Computed values

GGA-PBEsol run on MoFeCoSi (space group F-43m) finished: magnetic moment per atom = 0.66 μ_B/atom
rVV10 run on SbS2 (space group C2/m), -0.5% biaxial strain in the (001) plane (remark: without LO-TO splitting) finished: maximum zone-center phonon frequency (no LO-TO splitting) = 442 cm⁻¹
GW (G₀W₀@HSE06) run on RbAlO2 (space group I-42d) finished: calculated electronic band gap = 6.93 eV
r²SCAN run on RhCoP (space group F-43m) finished: heat of formation = -0.61 eV/atom
r²SCAN run on 2H-SiC (space group P63mc), +2.4% biaxial strain in the (11-20) plane, other dimensions held finished: nearest-neighbor distance averaged over all atoms = 1.904 Å, shortest bond length from Si to its first coordination sphere = 1.904 Å, longest Si bond length in the first coordination shell = 1.939 Å
HSE run on Zr2TaNb5S12 (space group P1) finished: calculated electronic band gap = 1.05 eV
r²SCAN run on Tl2Ga2AlAs5 (space group I-4m2) (remark: without LO-TO splitting) finished: maximum zone-center phonon frequency (no LO-TO splitting) = 355 cm⁻¹
r²SCAN run on MgPdAgIn (space group F-43m) finished: λ = 0.333, mean free path l_e of conduction electrons at 300 K = 16.43 nm